## K3Sc2PaTe6 [C2/m]
r2SCAN+rVV10 results
net magnetization: 0.16 μB/atom

## Pu2KF8 [C2/m, no. 12]
r2SCAN results
net magnetization: 0.82 μB/atom

## Sc2Sr2Sb2S [I4/mmm, no. 139]
r2SCAN+rVV10 results
net magnetization: 0.20 μB/atom

## RhNiCr2 [Pmmn, no. 59]
r2SCAN results
net magnetization: 0.00 μB/atom

## La3O4Te [P4/mmm]
r2SCAN results
net magnetization: 0.00 μB/atom

## MnAu14In [Amm2]
r2SCAN results
net magnetization: 0.00 μB/atom

## Ag3ZnCl6 [Cmc21]
r2SCAN results
net magnetization: 0.00 μB/atom

## Pd6MnTi [P4/mmm, no. 123]
r2SCAN results
net magnetization: 0.00 μB/atom

## Ni3Sr [Pmmn, no. 59]
r2SCAN results
net magnetization: 0.30 μB/atom

## CuEuOTe [P4/nmm, no. 129]
r2SCAN results
net magnetization: 0.00 μB/atom

## Ba3MnThS6 [R-3c]
r2SCAN+rVV10 results
net magnetization: 0.00 μB/atom

## AuMnRbS2 [Cmme, no. 67]
r2SCAN+rVV10 results
net magnetization: 0.00 μB/atom

## SrAlRuO6 [P312]
r2SCAN results
net magnetization: 0.00 μB/atom

## TaMn2Na3Se6 [C2/m, no. 12]
r2SCAN results
net magnetization: 0.00 μB/atom

## K3Y2US6 [C2/m]
r2SCAN+rVV10 results
net magnetization: 0.25 μB/atom

## GaNi5Mn2 [I4/mmm, no. 139]
r2SCAN results
net magnetization: 0.00 μB/atom